Simulation summary

compound & system & method & remark & result \\
\hline
Zn at the coincidence interface of Mo(001) with TiN(001) & substituting for Mo 1.8 Å from the interface plane, one solute atom per 0.79 nm², matched at 8:9 surface cells, rotated by 45°, TiN strained by -0.7% and -0.7% & DFT (r2SCAN) & not checked against measurements; an idealized interface, with no sites tried inside the TiN & segregation energy from a substitutional site in bulk Mo (negative if bound) -1.81 eV \\
interfacial Cl in the Mo(110)/SiO2(0001) coincidence interface (crystalline SiO2, α-quartz structure, O-terminated) & lowest-energy interstitial site, 1 solute per 1.19 nm², 17:6 surface-cell coincidence, twist 4.7°, SiO2 strain -0.9% and -4.3% & DFT (r2SCAN) & not checked against measurements; an idealized interface, with no sites tried inside the SiO2; the partner has distorted & segregation energy from a substitutional site in bulk Mo (negative if bound) -4.47 eV \\
Ag at the Σ5 (310)/[001] symmetric tilt GB in body-centred cubic Mo & solute coverage of one atom per 0.78 nm² & DFT-PBEsol & the same calculation in r2SCAN missed its lab check & segregation energy from a substitutional site in bulk Mo (negative if bound) (most stable site) -0.67 eV \\